First-principles data

compound, space group, case, method, remark, result
wurtzite GaN, "P6_3mc, No. 186", "complex formed by a gallium vacancy and scandium substituting for gallium, spin state with total moment 2 μB for defect charge +1 and 3 μB for defect charge 0", HSE06, may be a broken-symmetry spin state; the spin is unsure; the pair isn't bound at some charges; such energies were too low in their lab check, "classical (Franck-Condon) emission energy for radiative electron capture at charge +1 2.26 eV; vertical optical ionization energy, electron to the conduction band, initial charge state 0 3.13 eV; vertical luminescence energy for valence-band hole capture, initial defect charge 0 0.08 eV; vertical absorption energy for exciting a valence band electron to the defect at charge +1 0.95 eV"
monoclinic HfO2, P21/c, "interstitial F next to interstitial H, net spin 1 μB at charge -1 and 0 μB at charge -2, in a metastable form at charge -1", DD-r2SCAN, one charge is never the lowest (negative U); the pair isn't bound at some charges; such values missed their lab check, "classical (Franck-Condon) emission energy for radiative electron capture at charge -1 1.12 eV; vertical optical ionization energy, electron to the conduction band, initial charge state -2 5.04 eV"
4H-SiC, P63mc, "Os on Si's site, on the hexagonal site of Si, net spin 0 μB at charge 0 and 1 μB at charge -1", DD-r2SCAN, such values missed their lab check, "classical (Franck-Condon) emission energy for radiative electron capture at charge 0 0.27 eV; vertical optical ionization energy, electron to the conduction band, initial charge state -1 0.82 eV; vertical luminescence energy for valence-band hole capture, initial defect charge -1 2.68 eV; vertical absorption energy for exciting a valence band electron to the defect at charge 0 3.24 eV"
beta-Si3N4, -, "phosphorus substituting for nitrogen, N site, CN = 3 (Si), d_avg = 1.74 Å, M = 1 μB (q = -1), 0 μB (q = -2), metastable at q = -1", HSE06, one charge is never the lowest (negative U); such energies were too low in their lab check, "classical (Franck-Condon) emission energy for radiative electron capture at charge -1 1.03 eV; vertical optical ionization energy, electron to the conduction band, initial charge state -2 3.03 eV; vertical luminescence energy for valence-band hole capture, initial defect charge -2 2.73 eV; vertical absorption energy for exciting a valence band electron to the defect at charge -1 4.74 eV"
diamond cubic Si, Fd-3m, "Zn on Si's site next to a vacancy of Si, net spin 0 μB at charge 0 and 1 μB at charge -1", r2SCAN, it has rearranged away from the named sites; such energies were too low in their lab check, "classical (Franck-Condon) emission energy for radiative electron capture at charge 0 0.24 eV; vertical optical ionization energy, electron to the conduction band, initial charge state -1 0.28 eV; vertical luminescence energy for valence-band hole capture, initial defect charge -1 0.49 eV; vertical absorption energy for exciting a valence band electron to the defect at charge 0 0.53 eV"
α-quartz SiO2, "P3_221, No. 154", "boron substituting for silicon, net spin moment: 2 μB for charge +1, 1 μB for charge 0, metastable defect configuration for charge 0", DD-r2SCAN, the same atoms are lower as another defect; such values missed their lab check, "classical (Franck-Condon) emission energy for radiative electron capture at charge +1 6.65 eV; vertical optical ionization energy, electron to the conduction band, initial charge state 0 10.41 eV; vertical luminescence energy for valence-band hole capture, initial defect charge 0 0.17 eV; vertical absorption energy for exciting a valence band electron to the defect at charge +1 3.93 eV"
baddeleyite (ZrO2), -, "fluorine in an interstitial position, net spin moment: 1 μB for charge 0, 0 μB for charge -1, metastable defect configuration for charge 0", HISS, the host also self-traps holes; such values missed their lab check, "vertical luminescence energy for valence-band hole capture, initial defect charge -1 0.14 eV; vertical absorption energy for exciting a valence band electron to the defect at charge 0 3.50 eV"
β-Ga2O3, C2/m, "Te on O's site, on the O site with 3 Ga neighbours at a mean 1.91 Å, net spin 1 μB at charge +5 and 0 μB at charge +4", DD-r2SCAN, it has rearranged away from the named sites; one charge is never the lowest (negative U); the same atoms are lower as another defect; an unsure charge correction; the host also self-traps holes; such values missed their lab check, "vertical luminescence energy for valence-band hole capture, initial defect charge +4 0.39 eV; vertical absorption energy for exciting a valence band electron to the defect at charge +5 3.16 eV"
HfZrO4, Pc, "vacancy of Zr, net spin 1 μB at charge -1 and 0 μB at charge -2", r2SCAN, such energies were too low in their lab check, classical (Franck-Condon) emission energy for radiative electron capture at charge -1 1.95 eV
α-Al2O3, "R-3c, No. 167", "chromium substituting for aluminum, spin state with total moment 3 μB for defect charge 0 and 4 μB for defect charge -1", DD-r2SCAN, such values missed their lab check, "classical (Franck-Condon) emission energy for radiative electron capture at charge 0 1.56 eV; vertical optical ionization energy, electron to the conduction band, initial charge state -1 5.00 eV; vertical luminescence energy for valence-band hole capture, initial defect charge -1 5.15 eV; vertical absorption energy for exciting a valence band electron to the defect at charge 0 8.59 eV"